{"formula": "dititanium nitride (Ti₂N)", "sg": "P4₂/mnm", "case": "interstitial I (Iᵢ) diffusion, transition state (highest barrier) for 3D diffusion, I surrounded by 7 Ti and 3 N, host Ti/N off their lattice positions", "xc": "DFT (r2SCAN)", "Bader charge of I [e]": -0.99, "Bader volume of I [Å³]": 23.5}
{"formula": "clean m-HfO₂(1̄11)", "case": "I atom (bonded to Hf, and to 2 Hf of the surface) of intact adsorbed HfI4, surface coverage 0.76 nm⁻²", "xc": "r2SCAN on r2SCAN+rVV10 geometries", "Bader charge of I (ground state) [e]": -0.59, "Bader charge of I (with the core hole, counting its charge) [e]": 0.05, "adsorbate's gain of Bader electrons with the core hole (which overstates the charge transfer)": 0.22}